When a neutral H_i center in orthorhombic KCd2F5 [Immm] (32-atom cell, from the pure elements) is calculated with SevenNet-0+D3(BJ) (machine-learned potential), the ΔE_f is -0.31 eV.

We ran DFT (PBEsol) on a neutral V_Si center (9-fold site) in orthorhombic MgScPt4Si2 [Amm2] (24-atom cell, from the pure elements) and found that its ΔE_f is 2.35 eV.

We ran r2SCAN+rVV10 on a neutral Si interstitial in HfCoSi [P4/nmm] (24-atom cell, from the pure elements) and found that its ΔE_f is 3.25 eV.

When a neutral Mg_Bi center in cubic Mg4Bi3 [I-43d] (28-atom cell, Bi-rich) is calculated with optB86b-vdW (remark: doubtful: it includes the strain energy of another functional's geometry), the ΔE_f is 0.89 eV.

We ran r2SCAN+rVV10 on a neutral Pt_Sc center in tetragonal Sc2CrPt9 [P4/mmm] (24-atom cell, from the pure elements) (remark: doubtful: it includes the strain energy of another functional's geometry) and found that its ΔE_f is 4.58 eV.

We ran HSE06 hybrid DFT on a neutral As interstitial in Y2ScAs2 [P4/mbm] (30-atom cell, from the pure elements) (remark: doubtful: it includes the strain energy of another functional's geometry) and found that its ΔE_f is -1.56 eV.

When a neutral As_Al center (site 1 of 3) in orthorhombic Ga4Al3P4As3 [Imm2] (28-atom cell, from the pure elements) is calculated with r2SCAN+rVV10 (remark: doubtful: it includes the strain energy of another functional's geometry), the ΔE_f is 3.04 eV.

When a neutral P_Sb center (site 2 of 5) in monoclinic In6PSb5 [Cm] (36-atom cell, from the pure elements) is calculated with DFT (PBEsol), the ΔE_f is 0.01 eV.